Crystal; Space group; System; Method; Minimum W–W nearest-neighbor distance [angstrom]; Minimum W–Ta nearest-neighbor distance [angstrom]; Minimum Ta–Ta nearest-neighbor distance [angstrom]
cubic Ta; Im3̄m; tungsten atoms randomly occupying tantalum lattice sites, 6.0 for every 100 atomic sites of the perfect crystal; PBEsol; 2.76; 2.76; 2.79